| Formula | Space group | System | Theory | Mean atomic volume [Å³/atom] |
|---|---|---|---|---|
| In3Ga2AsBi4 | Imm2 | - | GGA-PBEsol | 33.4 |
| TiCoGe | P-62m | -1.2% uniaxial strain along [11-20] | GGA-PBEsol | 13.2 |
| ordered MgGe0.5Si0.5N2 | I-4 | - | GGA-PBEsol | 11.2 |
| InB3Sb4 | R3m | at 10 GPa | DFT-LDA | 18.6 |